DFT results

ZrAgAu (Cmcm), (001) slab by DFT-PBE => DFT-PBE activation barrier E_a for H₂ dissociation from the gas phase 0.06 eV, E_a for H₂* dissociation (PBE) 0.41 eV, PBE H₂ dissociation transition state energy E_TS 0.06 eV, PBE-calculated adsorption energy E_ad for molecularly adsorbed H₂ -0.35 eV, adsorption energy of dissociated H₂ (neighboring fragments, PBE) -0.19 eV